α-cristobalite SiO2(101) with 4.9 single silanols per nm², band of the skeletal bend at Mo bonded to five C and O (mixed with the skeletal bend at C bonded to Mo and O; 2 modes per cell) at the reacting site after the step Mo(CO)6 → Mo(CO)5* + CO, 1.6 nm² cell
functional: r²SCAN+rVV10
remark: such values missed their lab check in r2SCAN+rVV10; the product may have lower forms
harmonic wavenumber (intensity-weighted mean): 639 cm-1
harmonic wavenumber with D in place of H: 639 cm-1